Simulation summary

Crystal, Symmetry, System, Theory, Remark, Result
V5Al, "Cmmm, no. 65", "(100) slab, film thickness 8.6 Å", DFT (PBEsol), -, calculated band gap 0.00 eV
VTaO4, "P2/c, no. 13", -, DFT (r2SCAN), -, lattice constant a 4.635 Å; lattice constant b 5.586 Å; lattice constant c 5.049 Å
CaRhBi, "Pnma, no. 62", -, DFT (PBEsol), -, density of states within about 0.4 eV of the Fermi level 0.601 states/eV per atom; shear modulus (Hill average) 26.49 GPa; Young's modulus (Hill average) 71.64 GPa; Poisson's ratio (Hill average) 0.352; longitudinal speed of sound in a polycrystal 3.660 km/s; transverse speed of sound in a polycrystal 1.750 km/s
MgTiTa2O8, C2, "neutral Ta vacancy (6-fold site), 24-atom cell", SCAN+rVV10, -, net spin moment of the cell 5 μB; largest spin moment on one atom 0.967 μB
Pd6BBi2, "Fm-3m, no. 225", -, PET-OMAD-S (machine-learned potential), -, longitudinal speed of sound in a polycrystal 3.659 km/s; transverse speed of sound in a polycrystal 1.290 km/s; elastic Debye temperature 172.5 K
CoNi2Sn4, "C2/m, no. 12", "(110) slab, film thickness 7.6 Å", WC, -, density of states within about 0.2 eV of the Fermi level 0.784 states/eV per atom
LuAu3, "Pmmn, no. 59", -, AM05, -, calculated band gap 0.00 eV
Sc3Ga2N5, "Immm, no. 71", "(010) slab, film thickness 6.7 Å", HISS, -, calculated band gap 2.54 eV
monoclinic Gd2SiO5, -, "Sm on the Gd site (Sm_Gd) (9-fold site), site fraction 1/8", optPBE-vdW, -, net spin moment of the cell 54 μB; largest spin moment on one atom 6.778 μB
NiC2N2S2, C2/m, -, BEEF-vdW, -, magnetic moment 0.29 μB per atom
MgZnSe2, Pmc21, "(010) surface, 21.3 Å film", PBEsol+D3, doubtful: it includes the strain energy of another functional's geometry, surface energy 0.60 J/m²
Ti2IrRh, "Cmcm, no. 63", "(001) slab, film thickness 4.3 Å", hybrid DFT (HSE06), -, work function 4.22 eV
MoCo3Al2, P4/mmm, "In substituting for Al, 12.5% In", mBEEF, -, density of states within about 0.4 eV of the Fermi level 0.542 states/eV per atom
DyCd2, P6/mmm, "(11-20) surface, 4.9 Å film", DFT (PBEsol), -, calculated band gap 0.00 eV
Ta4RhCo, "P4/mcc, no. 124", "Al on the Co site (Al_Co), site fraction 1/4", r2SCAN+rVV10, -, substitution energy 0.61 eV
V3GaC, "Cmcm, no. 63", "(110) slab, film thickness 11.3 Å", DFT (r2SCAN), -, work function 3.68 eV
NiPS, "Pca2_1, no. 29", -, BEEF-vdW, doubtful: it includes the strain energy of another functional's geometry, formation energy -0.34 eV per atom
MgHgZn2Te4, R3m, "In substituting for Zn (site 2 of 2), 1 in 8", DFT (PBEsol), -, substitution energy 0.87 eV
CdSn2S3, "Imm2, no. 44", "nanosheet, thickness of 2 layers", mBEEF, -, electron affinity 3.84 eV
Si2N2O, Cmc21, "Cu substituting for Si, 1 in 16", MS1, -, net spin moment of the cell 3 μB; largest spin moment on one atom 0.956 μB
PdAu2Zn6, "C2/m, no. 12", -, optPBE-vdW, -, density of states within about 0.2 eV of the Fermi level 0.208 states/eV per atom
Y3Au2Zn, "P4/mmm, no. 123", "(110) slab, film thickness 5.0 Å", r2SCAN+SOC, -, work function 3.35 eV
KPdH, "Cmcm, no. 63", "neutral missing K atom (v_K), 36 atoms/cell", DFT (PBEsol), -, net spin moment of the cell 1 μB; largest spin moment on one atom 0.080 μB
La6RuSn2, P-62m, -, hybrid DFT (HSE06), -, density of states within about 0.2 eV of the Fermi level 0.825 states/eV per atom
CuCd2GaS4, "I-42m, no. 121", -, hybrid DFT (HSE06), -, electron effective mass 0.18 electron masses
Zr3MoVRuSi3, "Pm, no. 6", -, PET-OMat-S (machine-learned potential), -, volume 16.4 Å³ per atom
Sc2Zr2Ag, "I4/mmm, no. 139", "(110) slab, film thickness 6.7 Å", hybrid DFT (HSE06), -, density of states within about 0.2 eV of the Fermi level 0.771 states/eV per atom
TiMnCu4In2, "P4/mmm, no. 123", "Hf on the Ti site (Hf_Ti), site fraction 1/4", PBEsol+DMFT, -, largest lasting moment of a d shell in the paramagnet 3.584 μB; largest instantaneous moment of a d shell 3.704 μB
HfNbZn2, "P4/mmm, no. 123", "neutral missing Zn atom (v_Zn), 32-atom cell, μ_i = μ_i(pure element)", DFT (PBEsol), -, formation energy 2.31 eV
Hf2TiSSe5, "Cm, no. 8", "Br on the Se site (Br_Se) (site 5 of 5), site fraction 1/15", SCAN+rVV10, doubtful: it includes the strain energy of another functional's geometry, substitution energy -0.48 eV
AgAl7, "Fm-3m, no. 225", "Pd on the Ag site (Pd_Ag), site fraction 1/4", rVV10, -, substitution energy -1.58 eV
Ti4Ru3Cu, "Fmmm, no. 69", -, DFT (PBEsol), -, density of states within about 0.4 eV of the Fermi level 0.614 states/eV per atom